Calculations on a (10-10) slab of β-Pt2Si (11.2 Å film) with r2SCAN meta-GGA yield a mean NN distance of 2.402 Å, a separation of the film's two opposite outermost atomic planes of 9.553 Å and a separation of the closest pair of atoms of 2.301 Å. Calculations on a (100) slab of LaPdRuSn2 in #119 (6.7 Å film) with DFT (PBE) yield a surface energy σ of 1.03 J m⁻². With PET-MAD-S 1.6 (machine-learned potential), we obtain for InB5N6 in #157 an E_form of -0.86 eV/atom. With DFT (PBE), we obtain for the (001) surface of rock-salt CaSe in Fm-3m (5.9 Å film) (remark: doubtful: it includes the strain energy of another functional's geometry) a surface energy σ of 0.35 J m⁻². Calculations on CoAg in P4/mmm with MACE-MPA-0 (machine-learned potential) yield a volume of 14.6 Å³ per atom. Calculations on a neutral Cd-on-Mg antisite defect (Cd_Mg) in MgCd3Te4 in #156 (32-atom cell) with DFT (PBE) yield a mean radial displacement of the defect's first coordination shell (positive outward) of 0.034 Å and a maximum change in position of a host atom of 0.046 Å. With HSE06@PBE, we obtain for an atomically thin sheet of MoSeTe in #164 (2 layers) an E_vac − E_VBM of 4.25 eV. With r2SCAN meta-GGA, we obtain for a neutral vacancy on the Si sublattice (V_Si) in GeSiO4 in #20 (24-atom cell) a mean radial displacement of the defect's first coordination shell (positive outward) of -0.265 Å and a maximum change in position of a host atom of 0.605 Å.